Simulation summary

1. bixbyite In2O3, Mg–Ti complex (Mg_In–Ti_In): hybrid DFT (HSE06) (remark: the host may rearrange around Mg_In–Ti_In(+2); shallow levels aren't counted) most positive stable net charge 2 e
2. orthorhombic Hg2ZnS3 [Cmc21], S-site F, Wyckoff site 4a, (x, y, z) = (0, 0.36, 0.85), atomic chemical potentials minimizing the defect formation energy: r²SCAN with HSE06 band edges defect formation energy ΔHD,q (q = +1, EF = EV) -0.23 eV, defect formation energy ΔHD,q (q = 0, EF = EV) 1.02 eV, defect formation energy ΔHD,q (q = -1, EF = EV) 2.39 eV